Calculated properties

Q: What does GGA-PBEsol give for interstitial Cu in Zr5N2 in C2/c?
A: The binding energy for single-Cu insertion is -1.50 eV, the V(host + one Cu atom) − V(host) is 14.5 Å^3 and the net cell magnetic moment change ΔM for one added Cu atom is 0.00 μ_B.

Task: estimate the r²SCAN+rVV10 result for a Cu_{i} center in As1 In2 P1 in P-4m2 (remark: may include the filling of a band).
Answer: binding energy for single-Cu insertion -1.92 eV

Task: estimate the r²SCAN result for interstitial Cu in G-La2Si2O7 in P21/c.
Answer: binding energy for single-Cu insertion -3.32 eV, V(host + one Cu atom) − V(host) 7.5 Å^3 and net cell magnetic moment change ΔM for one added Cu atom 1 μ_B

Task: estimate the r²SCAN result for a Cu_{i} center in Mo2GaC MAX phase.
Answer: binding energy for single-Cu insertion -1.03 eV, V(host + one Cu atom) − V(host) 9.3 Å^3 and net cell magnetic moment change ΔM for one added Cu atom 0.00 μ_B

Task: estimate the r²SCAN result for interstitial Cu in V12Al3C8 in P63/mcm.
Answer: binding energy for single-Cu insertion -2.18 eV, V(host + one Cu atom) − V(host) 10.5 Å^3 and net cell magnetic moment change ΔM for one added Cu atom 0.00 μ_B

Task: estimate the r²SCAN result for a Cu_{i} center in Co1 Fe5 in Cmmm (remark: with the framework broken).
Answer: binding energy for single-Cu insertion -4.79 eV

Task: estimate the r²SCAN result for a Cu_{i} center in monoclinic gallium sesquiselenide (remark: may include the filling of a band).
Answer: binding energy for single-Cu insertion -1.04 eV

Q: What does r²SCAN+rVV10 give for a Cu_{i} center in Cd4 S3 Se1 in Pmn21 (remark: may include the filling of a band)?
A: The binding energy for single-Cu insertion is -1.96 eV.